Computed values

Compound  Symmetry  Case  Functional  Remark  Change in the relaxed work of separation per Sn atom (its segregation energy from the crystal to the new surface, negative if it embrittles) [eV]  Relative change in the relaxed work of separation (from the pure crystal's) [%]  Relaxed work of separation (both faces together) [J/m²]
cubic Ge  Fd-3m, cubic  cleavage along a (111) plane doped with Sn at Ge sites, 1 Sn per 4 primitive in-plane unit cells (planar density 1.79 × 10¹⁴ cm⁻²), electrically neutral cell, fracture plane between layers initially 2.46 Å apart  HSE06 on r2SCAN geometries  not checked against measurements; less certain, as the guest may lift the face's reconstruction  -0.38  -4.6  2.27